DFT results

Q: What does HSE06, on the structure from r2SCAN+U+rVV10 give for Mg2VWO6 [P1]?
A: The high-frequency relative permittivity is 5.20.

Task: estimate the r2SCAN meta-GGA result for BaInSn [P63/mmc].
Answer: D_calc 5.87 g/cc, E_compound − E_competing phases -27 meV per atom, cohesive energy Ec 3.27 eV/atom and electronic density of states at the Fermi level N(EF) 0.21 per eV per atom

Q: What does isotropic Eliashberg theory in r2SCAN give for B1 yttrium monoarsenide?
A: The Tc (isotropic Migdal–Eliashberg) is 0.0 K.

Task: estimate the r2SCAN meta-GGA result for double perovskite Ba2CaMoO6.
Answer: heat of formation -2.95 eV/atom

Q: What does r2SCAN meta-GGA give for Sm2O2(CN2) [P-3m1]?
A: The D_calc is 5.90 g/cc and the E_compound − E_competing phases is -74 meV per atom.

Q: What does anisotropic Eliashberg theory in PBEsol give for ScZr2N3 [Immm]?
A: The superconducting transition temperature from anisotropic Eliashberg theory is 2.2 K.

Q: What does r2SCAN meta-GGA give for LaSc2S4 [Cmcm]?
A: The magnetic moment is 0.00 μB per atom.

Task: estimate the r2SCAN+rVV10 result for Ca2LaAgF8 [I4/mmm].
Answer: V/N 14.4 Å3/atom

Q: What does r2SCAN meta-GGA give for Y2PdSb2 [P63mc]?
A: The heat of formation is -1.26 eV/atom.

Task: estimate the GGA-PBEsol result for Pr3RuGe2 [Pnma].
Answer: D_calc 7.48 g/cc, E_compound − E_competing phases 19 meV per atom and electronic density of states at the Fermi level N(EF) 0.75 per eV per atom

Q: What does revTPSS give for tungsten digermanide [Pnma]?
A: The heat of formation is -0.08 eV/atom.

Task: estimate the r2SCAN+rVV10 result for KCo2As2 [I4/mmm].
Answer: bulk modulus B0 58 GPa